Computed values

Crystal, Symmetry, Theory, Magnetization M [μB per atom]
CrCl, P2/c, r²SCAN+U, 0.0